Computed values

| compound | space group | theory | result |
|---|---|---|---|
| Ti3Au | P4/mmm | RPA@r2SCAN | enthalpy of formation -0.23 eV/atom |
| La2Ru3Pd4 | Fmmm | PBEsol | mean density of states in a window of roughly ±0.2 eV centred on E_F 0.793 states/eV per atom |